Calculated properties

| formula | space group | case | functional | result |
|---|---|---|---|---|
| Pb₅Si₃ | Amm2 | - | DFT (LDA) | E_f 0.34 eV/atom |
| Y₃GaAlSb₅ | R3m | - | DFT-PBEsol | electron effective mass 0.05 m_e |
| MnAu2 | I4/mmm | - | DFT-PBEsol | E_f -0.06 eV/atom |
| ScGaAl₂N₄ | Cmmm | at 8 GPa | DFT-r2SCAN | V/N 9.1 A^3/atom |